Calculated properties

formula, symmetry, case, theory, remark, shortest distance from Ag to its first shell of neighbours [Å], longest distance from Ag to its first shell of neighbours [Å]
Hf4AuAgAl6, C2/m, -, DFT (PBEsol), -, 2.602, 2.608
monoclinic Mo5Ag, No. 10, -, DFT (PBE), -, 2.702, 3.314
monoclinic AgCu5Sn2, No. 6, -, DFT (PBEsol), -, 2.663, 2.930
monoclinic silver chromium dioxide (AgCrO2), No. 12, -, DFT (PBEsol), -, 2.096, 2.096
Ag5CuSn2, Pm, -, r2SCAN meta-GGA, -, 2.825, 3.106
monoclinic AgPt3Au2, No. 5, -, r2SCAN meta-GGA, -, 2.820, 2.905
monoclinic Ag5Ti2F13, No. 12, -, DFT (PBEsol), -, 2.338, 2.698
AgBiO2, C2/m, -, DFT (PBEsol), -, 2.020, 2.041
monoclinic disilver carbonate, -, -, DFT (PBEsol), -, 2.179, 2.422
monoclinic AgInSn, No. 8, -, DFT (PBE), -, 3.087, 3.128
rhombohedral AgGaOTe, No. 160, P = 8 GPa, DFT-LDA, doubtful, 2.837, 3.055